Computed values

| Compound | Symmetry | Case | experimental value | Theory | Calculated band-gap energy [eV] |
|---|---|---|---|---|---|
| SnRuMg | Pmmm | - | - | HSE06 | 0.00 |
| ZnAl₂Te₄ (zinc aluminum telluride) | P4̄2m | - | - | evGW0@PBEsol | 2.38 |
| PtB | Cmcm | - | - | HISS | 0.00 |
| alpha-quartz germania | P3₁21 | +1.6% strain along [11̄00], no Poisson relaxation | unstrained GeO2 (hexagonal, quartz type, P3121): band gap = 6.6 eV | HSE12s | 5.87 |